DFT results

compound  space group  method  magnetization M [Bohr magnetons per atom]
KCrBr2F  No. 123  r2SCAN+U+rVV10  0.0
Na3Mn3CrS8  No. 166  r2SCAN  0.9
Ag2CoF5  Pbam  r2SCAN+U+rVV10  0.5
Ba8NiRh2  C2/m  r2SCAN+rVV10  0.0
Rb3YPu2S6  No. 12  r2SCAN+rVV10  0.0
TlCoPaS3  No. 63  r2SCAN  0.2
CoTe2O5  No. 62  r2SCAN+U  0.0
RbEuPS4  No. 11  r2SCAN+rVV10  1.0
SrCa3Ru4O12  No. 6  r2SCAN  0.4
Ba2YZrO6  No. 12  r2SCAN  0.1
Co5(HPO4)2(PO4)2·4H2O  No. 15  r2SCAN+U  0.1
Tl2CuCo3F12  No. 1  r2SCAN+U  0.0
Ba3SrCu2  No. 12  r2SCAN+rVV10  0.0
ZrWMn  No. 74  r2SCAN  0.0
MgTi3  No. 187  r2SCAN  0.0
K4Pu3SbTe8  R-3m  r2SCAN+rVV10  0.9
EuCuGa2  No. 63  r2SCAN  0.0
Mn4Se2S3  No. 12  r2SCAN  0.0
AcNpO4  No. 15  r2SCAN+U  0.3
BaSr3Ag  No. 8  r2SCAN  0.1
OsHBrCl6  No. 1  r2SCAN+rVV10  0.0
NaAg2LuF8  No. 97  r2SCAN  0.0
BaV(PO4)2  No. 2  r2SCAN+U  0.1
Ta14WFe  No. 65  r2SCAN  0.0
K3MnIn3Br8  No. 166  r2SCAN+U+rVV10  0.3
K3Ba2AmO6  No. 12  r2SCAN  0.3
V2Ru3As2  No. 160  r2SCAN  0.3
Ti3NbGa2  No. 164  r2SCAN  0.0
FeRh4Zn2Si  No. 123  r2SCAN  0.6
Na4MnCl6F  No. 119  r2SCAN+U+rVV10  0.0
CrPd7Cu4  No. 12  r2SCAN  0.0
CuMgFeF6  No. 102  r2SCAN+U  0.0